r²SCAN+rVV10 with HSE06 band edges run on 2H-MoS2 in P63/mmc, Hf on Mo's site (remark: such peaks were too low in GaN) finished: emission peak if radiative (hole capture at charge -2) = 0.78 eV
r²SCAN with HSE06 band edges run on LiNbO3-type LiTaO3, Ru_i (remark: a lower state may be missing; such peaks were too low in GaN) finished: emission peak if radiative (hole capture at charge +2) = 1.84 eV